Computed values

formula & space group & system & theory & remark & result \\
\hline
MnFeNi2Pt4 & I4/mmm, #139 & - & LDA & doubtful: it includes the strain energy of another functional's geometry & energy of formation -0.16 eV/atom \\
NaLaOSe & R3m, #160 & - & RPBE & - & mean electron mass 0.49 m_e \\
GeSi2(100) surface & C2/m, #12 & 11.7 Å thick hydrogen-passivated film & LDA & - & electron affinity 3.81 eV \\
AuCuSn2 & P-3m1, #164 & - & LDA & - & density of states within about 0.2 eV of the Fermi level 0.322 states/eV per atom \\
WSiC2 & P3m1, #156 & - & PET-OMat-S (machine-learned potential) & without LO-TO splitting & top optical phonon 809 cm-1 \\
Hf2SeS3 & - & sheet & HSE03 & - & electron affinity 4.99 eV \\
InGaAs2(100) surface & Pmn2_1, #31 & 6.2 Å thick film & LAK & - & electron affinity 4.47 eV \\
WCrS2Se2 & P3m1, #156 & N substitutional on S (next to 3 Cr), on 1 of 8 sublattice sites & PBE & doubtful & net spin moment of the cell 1 μB; largest spin moment on one atom 0.929 μB \\